Computed values

Ta2TiGe (Cmcm) | r²SCAN | volume: 16.6 Å³/atom
CsK₂I₃ (P3̄m1) | HSE | volume: 50.0 Å³/atom